Computed values

We ran r2SCAN on Ir7Ni2Sr3 [R-3m] and found that its width of hyperbolic range is 0.00 eV and its mean interband ε2 from 800 to 2500 nm is 54.

We ran r2SCAN on C40 TiSi2 and found that its mean Bader charge (Ti) is 1.27 e and its mean Bader charge (Si) is -0.63 e.

We ran r²SCAN+rVV10 shifted to the HSE06 gap on In2MgRbCl5 [Immm] and found that its refractive index at 589 nm (along a) is 1.95, its refractive index at 589 nm (along b) is 1.92 and its refractive index at 589 nm (along c) is 2.00.

We ran r2SCAN on Nb3SiN [Cmcm] and found that its elastic constant (C44) is 99.1 GPa, its elastic constant (C55) is 145 GPa and its elastic constant (C66) is 163 GPa.

We ran HSE06 on Np3TlRb3S8 [R-3m] and found that its computed band gap is 0.82 eV.

We ran r2SCAN on Ti4Ni3Cu [P2] and found that its nearest neighbours (Ti–Ni) is 2.47 Å and its nearest neighbours (Ti–Cu) is 2.54 Å.

We ran r2SCAN on GdKTe2O8 [Cmcm] and found that its quadrupole coupling size (Gd) is 162 MHz, its highest NQR line (Gd) is 84.5 MHz, its field gradient Vzz (Te) is 19.5 ×10²¹ V/m² and its field gradient's asymmetry (Te) is 0.46.

When TaBaTlS4 [P21/m] is calculated with r²SCAN+rVV10, the mean Bader basin volume (Tl) is 31.7 Å³, the mean Bader basin volume (Ba) is 27.0 Å³, the mean Bader basin volume (Ta) is 14.2 Å³ and the mean Bader basin volume (S) is 33.5 Å³.

When Cs2PdN2O4Cl2 [P-1] is calculated with r2SCAN, the electron density of states mass is 3.3 m_e, the effective density of conduction states at 300 K is 1.5e+20 per cm³, the distance to the next conduction band is 0.21 eV, the hole mass is 20 m_e, the hole density of states mass is 17 m_e and the effective density of valence states at 300 K is 1.8e+21 per cm³.

When NiCr [P4/mmm] is calculated with r2SCAN, the nearest neighbours (Cr–Cr) is 2.52 Å and the nearest neighbours (Ni–Ni) is 2.52 Å.

We ran r2SCAN on NiSc6Se5 [C2/m] and found that its plasma frequency is 1.28 eV, its rms Fermi velocity is 2.38 ×10⁵ m/s, its resistivity times mean free path is 78.6 ×10⁻¹⁶ Ω m², its lowest plasma frequency is 1.24 eV, its highest plasma frequency is 1.36 eV and its resistivity times mean free path along best axis is 68.2 ×10⁻¹⁶ Ω m².

When Ta2Cs4S11 [Pca21] is calculated with r²SCAN+rVV10, the electron density of states mass is 3.0 m_e, the effective density of conduction states at 300 K is 1.3e+20 per cm³, the distance to the next conduction band is 0.00 eV, the hole mass is 13 m_e, the hole density of states mass is 10 m_e and the effective density of valence states at 300 K is 8e+20 per cm³.

When Cu2Pd3Sr [P6/mmm] is calculated with r2SCAN (remark: metallic, and in good metals electrons carry most of the heat), the bulk over shear modulus is 2.26, the longitudinal sound speed is 4.61 km/s, the transverse sound speed is 2.43 km/s, the mean sound speed is 2.72 km/s, the Debye temperature is 312 K and the minimum lattice thermal conductivity is 0.78 W/(m K).

When Pd2HfLi2 [I4/mmm] is calculated with r2SCAN, the resistivity times mean free path along worst axis is 13.5 ×10⁻¹⁶ Ω m².

We ran r2SCAN on Rh5Dy8C12 [C2/m] and found that its mean Bader charge (Dy) is 1.76 e, its mean Bader charge (Rh) is -0.58 e and its mean Bader charge (C) is -0.93 e.

We ran r2SCAN on Sn2InLa3 [Pnma] and found that its nearest neighbours (In–Sn) is 2.92 Å, its nearest neighbours (La–In) is 3.22 Å and its nearest neighbours (La–Sn) is 3.23 Å.